Computed values

formula  system  theory  mean separation of the defect's chlorine atom from 2 neighbouring zirconium atoms [angstrom]  net spin magnetic moment [μ_B]
m-zirconia  Cl-on-O substitution, q = +1, 3-coordinate O site, point group C1  DFT (r2SCAN)  2.435  0